Calculated properties

In3Ru (space group P4_2/mnm, #136) (+2.4% uniaxial strain along [110], other dimensions held) was studied in mBJ, where its theoretical min. direct gap equals 0.618 eV. Al7P2As5 (space group R3m) was studied in HSE06, where its theoretical min. direct gap equals 2.975 eV. Within HSE06, CdMgSi2P4 (space group I-4, #82) is found to have a theoretical min. direct gap of 2.138 eV. ScTlF6 (space group R-3, #148) (at 5 GPa) was studied in HISS, where its theoretical min. direct gap equals 7.616 eV.